DFT results

Ga2AgAu7Sb2 [I4/mmm, tetragonal], neutral missing Au atom (12-fold site), vs. pure elements, 24 atoms/cell; r2SCAN+SOC (remark: doubtful: it includes the strain energy of another functional's geometry); defect formation enthalpy ΔH_f 0.58 eV
MoSi2C3 [P63mc, hexagonal], neutral Cu interstitial, vs. pure elements, 48 atoms/cell; PET-OMAD-S (machine-learned potential); defect formation enthalpy ΔH_f 2.59 eV